## Co3Ni8 (C2/m), (100) surface, 3.8 Å film
PBEsol+DMFT results
calculated band gap: 0.00 eV

## Mo₂N₄TiV (No. 187)
WC results
calculated band gap: 0.00 eV

## Mn₃SiTa₂ (No. 194), (101̄0) face, d_slab = 8.3 Å
DFT-HSE06 results
calculated band gap: 0.00 eV

## MgLaNi2P2 (P-3m1), (11-20) surface, 7.9 Å film
DFT (LDA) results
calculated band gap: 0.00 eV

## AuBa₂Cu, (112̄0)-oriented film, approx. thickness 9 Å, Pt instead of the outermost Au
DFT-HSE06 results
calculated band gap: 0.00 eV

## strontium hydride fluoride (No. 129), (100) face, d_slab = 14.3 Å
PBEsol+D3 results
calculated band gap: 2.84 eV

## vanadium pentoxide (No. 2)
evGW0@PBEsol results
calculated band gap: 3.93 eV
measured: V2O5 (Pmmn): band gap 2.17 eV (n-type, bulk oxide)

## AlCu₂, (001)-oriented film, thickness: approx. 11 Å
LDA (VWN) results
calculated band gap: 0.00 eV